DFT results

With r2SCAN+rVV10, we obtain for KTl2BrF2 in P21/m an electron effective mass along b of 0.55 m0, an electron effective mass along a direction 10° from [100] of 0.77 m0 and an electron effective mass at 10° from c* of 2.0 m0.

With r2SCAN, we obtain for CsAsBrF₃ in No. 2 a m_e* at 7° from [11̄0] of 2.3 m0, a m_e* at 26° from [110] of 7.7 m0 and an electron effective mass at 15° from c* of 15 m0.

Calculations on cadmium arsenate in No. 2 with r2SCAN yield a m_e* at 4° from [110] of 0.28 m0, a m_e* at 17° from [11̄1̄] of 0.30 m0 and a m_e* at 20° from [11̄1] of 0.33 m0.

Calculations on InAsO₃ in No. 62 with r2SCAN yield an electron effective mass along [001] of 0.75 m0, an electron effective mass along the a axis of 0.91 m0 and an electron effective mass along b of 1.0 m0.

With r2SCAN, we obtain for Li₃NdEr₂Se₆ in No. 12 an electron effective mass along the a axis of 0.42 m0, an electron effective mass along b of 0.42 m0 and an electron effective mass perpendicular to the ab plane of 0.54 m0.

With r2SCAN+rVV10, we obtain for GdSI in No. 59 an electron effective mass along the a axis of 3.6 m0, an electron effective mass along b of 5.4 m0 and an electron effective mass along [001] of 44 m0.

Calculations on NaTlS3 in Cm with r2SCAN+rVV10 yield an electron effective mass along b of 0.28 m0, an electron effective mass m_e* at 24° from c of 0.36 m0 and a m_e* at 12° from [101] of 1.0 m0.

Calculations on KMoF4 in P-1 with r2SCAN+U yield a m_e* at 5° from [110] of 0.98 m0 and a m_e* at 11° from [11̄0] of 1.4 m0.

With r2SCAN, we obtain for LiPbSbS₃ in No. 11 an electron effective mass along b of 0.18 m0, an electron effective mass along a direction 9° from [100] of 0.33 m0 and an electron effective mass at 9° from c* of 1.2 m0.

With r2SCAN+U, we obtain for ZnCrP₂O₇ in No. 2 an electron effective mass along b of 1.1 m0.

Calculations on Sr2(CN2)Br2 in C2/m with r2SCAN yield an electron effective mass along b of 0.37 m0, a m_e* at 6° from [101] of 0.44 m0 and a m_e* at 10° from [101̄] of 0.57 m0.

With r2SCAN, we obtain for RbSrNbO₄ in No. 11 an electron effective mass m_e* at 10° from c of 0.79 m0 and a m_e* perpendicular to that axis of 0.57 m0.